DFT results

Within PET-OMat-S+D3(BJ) (machine-learned potential), Mo2Se6W (Cm, monoclinic) (at 0.5 GPa) is found to have a lowest zone-centre optic mode frequency (negative when imaginary) of 118.7 cm-1.
ordered Ba0.25Sr0.75S (P4/mmm, tetragonal) was studied in PET-OMat-S (machine-learned potential), where its lowest zone-centre optic mode frequency (negative when imaginary) equals 53.42 cm-1, its orientation-averaged phonon thermal conductivity at 300 K equals 4.831 W/(m·K), its phonon thermal conductivity κ_ph in the plane normal to c at 300 K equals 5.010 W/(m·K), its phonon thermal conductivity along the c-axis at 300 K equals 4.471 W/(m·K) and its mean phonon thermal conductivity κ_ph at 300 K, excluding phonon-isotope scattering equals 4.851 W/(m·K).